Formula & Space group & System & Functional & Result \\
\hline
AlTaO4 & I41md & Ta on Al's site & r2SCAN with HSE06 band edges & unpaired-spin count for q = +2 0.00; unpaired-spin count for q = +1 1; unpaired-spin count for q = 0 0.00; unpaired-spin count for q = -1 1; unpaired-spin count for q = -2 0.00 \\
Zn$_{2}$GaO$_{2}$N & No. 36 & N on the O site & HSE06 & trap level E$_{t}$ − E$_{v}$ (+/0) 0.15 eV; donor ionization energy (+/0) 2.48 eV; acceptor ionization energy (0/-) 1.04 eV; trap depth E$_{c}$ − E$_{t}$ (0/-) 1.60 eV \\
Cs$_{4}$TlSbCl$_{12}$(101) slab & No. 141 & Cl (out of SbCl$_{3}$) termination above a half-occupied layer of Cl, 2 Cs, TlCl$_{3}$ (out of TlCl$_{4}$) and Cs$_{2}$Cl$_{2}$, from the bulk band edges & HSE06 & IP 7.3 eV \\
Ca$_{6}$RuO$_{8}$(210) slab & No. 225 & O termination above Ca$_{4}$O$_{2}$, from the bulk band edges & r²SCAN & electron affinity 1.8 eV \\